formula  space group  case  functional  result
cubic H6 Na1 Ru1 Y1  F-43m, cubic  -  N12  lowest optical phonon at the zone centre (negative if imaginary) 174.4 cm⁻¹; mean electronic relative permittivity 5.424; long-wavelength refractive index (mean over directions) 2.329; birefringence (extraordinary less ordinary index) 0.000
tetragonal Co2 Ni1 Pt1  I4/mmm, tetragonal  (100) in-plane biaxial strain of -2%  GGA-PBEsol  lowest optical phonon at the zone centre (negative if imaginary) 165.6 cm⁻¹
hexagonal Ca1 Si1 Zn1  P6$_3$/mmc, hexagonal  -  MACE-MPA-0 (machine-learned potential)  lowest optical phonon at the zone centre (negative if imaginary) 78.70 cm⁻¹
hexagonal Ag1 H6 Li1 Ru1  P-6m2, hexagonal  -  PET-OMat-S (machine-learned potential)  lowest optical phonon at the zone centre (negative if imaginary) -293.0 cm⁻¹
GaBiSe  P21/m  on the lattice of AlBiSe  r2SCAN+D3(BJ)  lowest optical phonon at the zone centre (negative if imaginary) 42.95 cm⁻¹
Sr2BiO2  I4/mmm  -  GGA-PBEsol  lowest optical phonon at the zone centre (negative if imaginary) 22.56 cm⁻¹
cubic Al1 Cu1 Sc1 Zn1  F-43m, cubic  -  PET-OMAD-S (machine-learned potential)  lowest optical phonon at the zone centre (negative if imaginary) 127.1 cm⁻¹
rhombohedral Al1 Na1 O6 Pb2  R3, rhombohedral  -  GGA-PBEsol  lowest optical phonon at the zone centre (negative if imaginary) 120.9 cm⁻¹
rhombohedral Cd4 Hg1 S3 Te2  R3m, rhombohedral  -  Stillinger-Weber (force field)  lowest optical phonon at the zone centre (negative if imaginary) 35.28 cm⁻¹
orthorhombic C1 N2 O1 S2  P2$_1$2$_1$2$_1$, orthorhombic  at 4 GPa  rVV10  lowest optical phonon at the zone centre (negative if imaginary) 66.61 cm⁻¹
orthorhombic Ba2 O5 W1  Pnma, orthorhombic  -  r²SCAN  lowest optical phonon at the zone centre (negative if imaginary) 36.43 cm⁻¹; mean electronic relative permittivity 4.221; long-wavelength refractive index (mean over directions) 2.054
Y2Ni2Te  P-6m2  +2% biaxial strain in the (0001) plane, other dimensions held  HSE  lowest optical phonon at the zone centre (negative if imaginary) 68.19 cm⁻¹